With DFT (PBEsol), we obtain for hexagonal TiMnGe(10-11) [P-62m] (spin-restricted) a surface formation energy of 2.47 J/m^2.

Calculations on cubic Ti3MnRu2O [Fd-3m] with r2SCAN meta-GGA yield an E_form of -1.09 eV atom⁻¹.

With r2SCAN meta-GGA, we obtain for CaTh2Sc [P4/mmm] an E_form of 0.14 eV atom⁻¹.

With HSE06 hybrid DFT, we obtain for SrBeO2 [P3121] a calculated lowest direct bandgap of 6.43 eV.

With r2SCAN meta-GGA, we obtain for monoclinic MgSc3GeN5 [P2/m] a net magnetic moment μ of 0.00 μB per atom.

With r2SCAN meta-GGA, we obtain for magnesium scandium sulfide thiospinel an incompressibility of 76 GPa.

Calculations on tetragonal LaCoSi [P4/nmm] (double counting: fixed, kelvin: 600) with r2SCAN+DMFT at 600 K with a fixed double counting yield a minimum of the magnetic-ion character at the VBM and at the CBM (DMFT, 0 if gapless or if the gap is set by a wide band) of 0.00 %.

With r2SCAN meta-GGA, we obtain for orthorhombic CaLaIn4 [Imm2] a calculated bandgap of 0.00 eV.